Q: What does LAK on r2SCAN geometries give for a Ga atom (bonded to 4 O; 3.87 Å from the defect) at an O vacancy (charge +2; the missing O was bonded to 3 Ga and 1 Zn; nearest metals Ga at 2.1 Å, Zn at 2.3 Å, Ga at 2.4 Å, Ga at 2.4 Å and Ga at 3.1 Å) in amorphous InGaZnO4 of low density (5.53 g/cm³) (remark: such values missed their lab check; a learned potential made the glass)?
A: The NQCC C_Q for Ga-71 is 21.4 MHz.

Q: What does r2SCAN ΔSCF on r2SCAN+rVV10 geometries give for a C atom (bonded to 3 H and C; one of 2 alike) of intact adsorbed AlMe2(OiPr) on hydroxyl-covered monoclinic HfO$_2$(-111) with OH densities of 2.3 nm⁻² (terminal) and 2.3 nm⁻² (bridging) (surface coverage 0.76 nm⁻²) (remark: its lab check passed, but had no case like this)?
A: The carbon 1s ionisation energy referred to the adsorbate-free surface's vacuum level after calibration against a single measured line is 289.36 eV.